Calculated properties

Compound; Space group; System; Theory; Energy of formation [eV per atom]; measured
metamunirite (sodium metavanadate); -; -; r2SCAN+rVV10; -2.51; NaVO3 (monoclinic, C2/c): formation enthalpy = -1191.6 kJ/mol (298 K)
CdInAsS; R3m; -; DFT-r2SCAN; -0.58; -
YNi2Zn7; Cmmm; no spin; DFT-r2SCAN; -0.24; -
MnMgGe; P4/nmm; -; DFT-PBE; -0.19; -